Crystal; System; Functional; Remark; ¹¹⁵In nuclear quadrupole coupling constant [MHz]; Local spin population from Voronoi analysis [electrons]
bixbyite In2O3; substitutional Ti on the In site paired with substitutional Zn on the In site, charge +1, spin 1/2, on the In site with 6 O at a mean 2.19 Å and the In site with 6 O at a mean 2.19 Å, about C1 symmetry, nucleus: In with 6 O at 2.12 to 2.29 Å, 4.79 Å from the atom with the most spin; PBEsol on HSE06 geometries; a lower, rearranged state exists; -114; 0.002